At the r²SCAN+rVV10 level, initially bare MgO(100), after adsorbing 5.7 HF per nm² (1.41 nm² cell) (remark: a rebuilt layer, which a real surface needn't reach; from a provisional projection) shows a mean ICOHP of the intact back bonds to Mg before the modification (surface O bonded to 1 H of the added atoms) of -1.47 eV and a mean ICOHP of the intact back bonds to Mg after the modification (surface O bonded to 1 H of the added atoms) of -1.43 eV.